With MACE-MPA-0 (machine-learned potential), we obtain for L10 GaMn a volume of 13.8 Å³/atom. Calculations on Ti3CN2 [P-3m1] with PET-OMAD-S (machine-learned potential) yield a volume of 9.5 Å³/atom.